The (21-30) surface of LiInSi (space group P63mc) was studied in r²SCAN+rVV10, where its specific surface energy equals 0.89 J m⁻².

Within DFT (r2SCAN), the (112) CuSc6N4 surface (space group I4/mmm, #139) is found to have a specific surface energy of 1.38 J m⁻².

the (111) lutetium dodecaboride surface (space group Fm-3m, #225) was studied in DFT (r2SCAN), where its specific surface energy equals 3.11 J m⁻².

Within DFT (r2SCAN), the (110) surface of Cu2HgSiTe2S2 (space group C2) (remark: may be polar) is found to have a specific surface energy of 0.40 J m⁻².

The (100) surface of AgGaGeSiP4 (space group I-4) was studied in DFT (r2SCAN), where its specific surface energy equals 0.92 J m⁻².

Within DFT (r2SCAN), the (001) TaW2Si6 surface (space group C222, #21) is found to have a specific surface energy of 2.16 J m⁻².

Within DFT (r2SCAN), the (101) TaMo3 surface (space group P4/mmm, #123) is found to have a specific surface energy of 3.39 J m⁻².

the (100) Ta2Nb4PtAl surface (space group Pmmm, #47) was studied in DFT (r2SCAN), where its specific surface energy equals 2.49 J m⁻².